{"formula": "TiMn₂Se₆", "sg": "P3̄m1, No. 164", "xc": "DFT-LDA", "net magnetization [μB/atom]": 0.64}
{"formula": "MoAgCl6", "sg": "R-3", "case": "+2% uniaxial strain along [1-100], other dimensions held", "xc": "HSE", "net magnetization [μB/atom]": 0.12}
{"formula": "B20 MnSi", "case": "+0.5% [001] uniaxial strain", "xc": "GGA-PBEsol", "net magnetization [μB/atom]": 0.46, "measured": "unstrained MnSi (P213): saturation moment per atom = 0.2 μB (magnetization measurement)"}
{"formula": "BaFePdP₂", "sg": "F222, No. 22", "xc": "GGA-PBEsol", "net magnetization [μB/atom]": 0.00}